Computed values

Mg4Te3S (Cm)
functional: PET-OMat-S+D3(BJ) (machine-learned potential)
softest optical mode frequency at q = 0 (negative if unstable): 34.51 1/cm

AlB2-type TiB2 (P6/mmm)
functional: CHGNet 0.3.0 (machine-learned potential)
softest optical mode frequency at q = 0 (negative if unstable): 216.0 1/cm

GaAl2PAs2 (P3m1), +1.5% uniaxial strain along [0001]
functional: DFT-PBE
softest optical mode frequency at q = 0 (negative if unstable): 64.49 1/cm

KLaCrO3 (Imm2)
functional: MACE-MPA-0 (machine-learned potential)
remark: not the ground state
softest optical mode frequency at q = 0 (negative if unstable): -123.8 1/cm